Calculated properties

diffusion of the Mo self-interstitial along the (112)[1-10] symmetric tilt grain boundary in C11b MoSi2 was studied in DFT (r2SCAN) (remark: not checked against measurements), where its defect segregation energy with respect to bulk MoSi2 (negative = bound) equals -5.93 eV. the wet-etch step in which aqueous HF2⁻ breaks the Zr-O bond of the ZrO2 cluster model Zr(OH)3-OZr(OH)3 (3 further explicit waters, etchant at 1 mol/L, a path on which the metal first binds the new group) was studied in r²SCAN-D4/SMD//B3LYP-D4 (remark: this method missed its lab check; the metal has fewer neighbors than in many solids, so may react far more easily than its film; the metal may hold too few waters; ωB97M-V's barriers on metals are below measured ones; forms with a further bridge, which can be much lower, were left out), where its Gibbs free energy of activation ΔG‡ at 25 °C for the greatest climb from the reactants or any previously reached minimum equals 50.5 kJ mol⁻¹ and its log10 of the Eyring rate constant per bond (s⁻¹) at 25 °C and 1 M etchant equals 3.9. Within LAK on r²SCAN geometries, a Zn atom (bonded to 3 O; 2.56 Å from the defect) at an O vacancy (charge +2; the missing O was bonded to 2 In and 1 Zn; nearest metals In at 2.5 Å, Zn at 2.6 Å, In at 2.7 Å, Ga at 3.3 Å and Ga at 3.6 Å) in low-density non-crystalline InGaZnO4 (mass density 4.75 g/cm³) (remark: such values missed their lab check; a learned potential made the glass; the structure isn't a minimum in HSE06; includes a lasting rearrangement of the glass) is found to have a ⁶⁷Zn C_Q of -51.6 MHz. The reaction Hf(NMe2)4 → Hf(NMe2)3* + NMe2* (Hf(NMe2)4 = tetrakis(dimethylamido)hafnium) at a full inhibitor layer of butanethiol (bound by BuSH → C4H9S* + ½ H2; 6.1 per nm²) on bare Co(0001) slab (1.47 nm² cell, gas at 10 Pa) was studied in transition-state theory on rev-vdW-DF2//r²SCAN+rVV10 (remark: not checked against measurements; a structure isn't fully relaxed; a surface atom is drawn up, over an unknown barrier; an inhibitor lifts off the surface, over an unknown barrier; from a constrained structure, not a true saddle; includes a rearrangement of the surface; the inhibitors move aside, over an unknown barrier; with estimated vibrations), where its Arrhenius activation energy of the surface reaction starting from the adsorbed state at 250 °C equals 4.65 eV, its log10 of the first-order rate constant for reaction of the adsorbed species, in s⁻¹, at 250 °C equals -34.9 and its log10 of the reaction probability per surface collision at 250 °C equals -51.0.